Q: What does PBEsol give for a (010)-oriented film of Mn-Ir compound MnIr<sub>5</sub> (about 11 Å thick, with Co for the outermost Ir)?
A: The magnetic moment is 0.82 μB per atom.

Task: estimate the rVV10 result for Ta<sub>3</sub>NbMoS<sub>10</sub> (tantalum niobium molybdenum sulfide) in R3m, No. 160.
Answer: DOS near E<sub>F</sub> (about ±0.4 eV) 0.552 states/eV per atom

Q: What does BEEF-vdW give for Hf6CoIn2 in P-62m?
A: The average volume per atom is 21.0 A^3/atom.

Task: estimate the LDA result for a neutral Sn-on-Si antisite defect in Zr<sub>5</sub>Sn<sub>3</sub>Si (zirconium tin silicide) in P6<sub>3</sub>/mcm, No. 193 (36-atom cell, from the pure elements) (remark: doubtful: it includes the strain energy of another functional's geometry).
Answer: energy of formation 1.03 eV

Task: estimate the r2SCAN result for the V-W compound V<sub>5</sub>W<sub>3</sub> in Cmmm, No. 65.
Answer: Θ<sub>D</sub> (elastic) 338.2 K

Q: What does rev-vdW-DF2 give for a (1 0 0) slab of Nb-W-Mo compound Nb<sub>2</sub>W<sub>8</sub>Mo in C2/m, No. 12 (15.6 Å film) (remark: doubtful: it includes the strain energy of another functional's geometry)?
A: The surface formation energy is 3.65 J/m².

Task: estimate the r2SCAN result for ordered La<sub>2</sub>Rh<sub>2</sub>In<sub>0.5</sub>Ga<sub>0.5</sub> in C2/m, No. 12.
Answer: mean nearest-neighbour (NN) distance of gallium for a coordination number of 4 2.516 Å and mean nearest-neighbour (NN) distance of indium for a coordination number of 4 2.764 Å

Task: estimate the HSE06 result for a (1 1 0) slab of Ta-Nb compound Ta<sub>3</sub>Nb<sub>4</sub> in I4/mmm, No. 139 (7.0 Å film) (remark: doubtful: it includes the strain energy of another functional's geometry).
Answer: surface formation energy 2.40 J/m²

Q: What does PBEsol give for a (0 1 0) slab of BeZnS<sub>2</sub> (beryllium zinc sulfide) in Pmn2<sub>1</sub>, No. 31 (21.7 Å film)?
A: The surface formation energy is 0.59 J/m².

Task: estimate the HSE06 result for Na<sub>2</sub>Mn<sub>3</sub>Cl<sub>8</sub> (sodium manganese chloride) in R-3m, No. 166.
Answer: computed widest band gap in the vicinity of the Fermi level 4.883 eV, computed E<sub>LUMO</sub> − E<sub>HOMO</sub> 4.883 eV and highest spin magnetic moment among all atomic sites 4.581 Bohr magnetons

Q: What does LDA give for a (0 1 0) slab of Sc<sub>6</sub>SiSe<sub>5</sub> in C2/m, No. 12 (17.2 Å film) (remark: doubtful: it includes the strain energy of another functional's geometry)?
A: The surface formation energy is 1.07 J/m².

Task: estimate the WC result for the (010) surface of Sc2Te3 in P21/m (6.1 Å film).
Answer: EA 4.40 eV